DFT-HSE06 predicts that SrNiH6 (R-3m) has a calculated maximum bandgap in the neighbourhood of the Fermi energy of 3.066 eV and a calculated energy of the lowest unoccupied state relative to the highest occupied state of 3.066 eV.
DFT (LDA) predicts that a Va_In⁰ center (site 1 of 2) in NaIn2BiI6 (R3) (30-atom simulation cell, with respect to the elemental phases) (remark: doubtful: it includes the strain energy of another functional's geometry) has a defect formation energy of 1.63 eV.
r2SCAN+D3(BJ) gives VPt2S4Te2 (C2/m) an E_f of -0.51 eV per atom.
DFT-r2SCAN predicts that Cd6TeS4Se (Cm) has a mean bond length at the S site for 4-fold coordination of 2.570 Å and a mean bond length at the Te site for 4-fold coordination of 2.780 Å.
DFT-r2SCAN predicts that Se substituting for P (site 3 of 10) in BaSi7P10 (P1) (1 in 20) has a length of lattice vector a of 6.211 Å, a length of lattice vector b of 8.109 Å, a lattice parameter c of 8.228 Å, a mean dopant-site bond length (CN = 3) of 2.432 Å and a ΔV/V (per-atom volumes) of 0.178 %.
DFT-PBEsol predicts that the (100) surface plane of ScInCrF6 (C2) (8.7 Å slab) has a CBM depth below vacuum of 3.43 eV.
rev-vdW-DF2 gives Mg4Pd5Cu (P4/mmm) a density of states within about 0.4 eV of the Fermi energy of 0.306 states/eV per atom.
WC gives the (100) surface plane of NiCu3 (I4/mmm) (8.9 Å slab) a density of states within about 0.2 eV of the Fermi energy of 0.514 states/eV per atom.
rVV10 gives the (010) surface of MgSn5Te6 (C2/m) (13.2 Å film) a calculated smallest valence-to-conduction band gap at the same k-point of 0.632 eV.
r2SCAN+SOC gives Sc2CS (P63/mmc) a density of states within about 0.4 eV of the Fermi energy of 0.049 states/eV per atom.
DFT-r2SCAN predicts that the (100) surface of SrScSn (P4/nmm) (7.2 Å film) has a work function of 3.16 eV.
DFT-PBEsol predicts that Ni7GaP2 (I4/mmm) has a wavenumber of the lowest-lying optical phonon at the Brillouin zone centre (negative if imaginary) of 119.2 cm^-1.